First-principles data

Calculations on SrLa$_{5}$P$_{6}$ (strontium lanthanum phosphide) (No. 12) with r2SCAN+rVV10 yield a 5d orbital population per La atom (occupied states) of 1.9, a 4f orbital population per La atom (occupied states) of 0.2, a band center ε_4f − E$_{F}$ of occupied La states of -0.73 eV, a 3p orbital population per P atom (occupied states) of 4.0 and a band center ε_3p − E$_{F}$ of occupied P states of -1.06 eV.